DFT results

With DFT-PBEsol, we obtain for ordered Ge0.25Si0.75 (Cmcm) a mean atomic volume of 20.6 Å³ per atom.
With DFT-PBEsol, we obtain for ordered SrS0.5Se0.5 (R-3m) a mean atomic volume of 28.1 Å³ per atom.